Calculated properties

Task: estimate the DFT-LDA result for the (001) surface of simple cubic Ge (Pm-3m) (16.3 Å film).
Answer: γ<sub>surf</sub> 0.59 J/m^2
In the lab, Ge (Fd-3m) shows a surface energy of 1.06 J/m² ({111} implied).

Task: estimate the DFT (PBEsol) result for HfMoN2 (P-6m2).
Answer: enthalpy of formation -1.05 eV per atom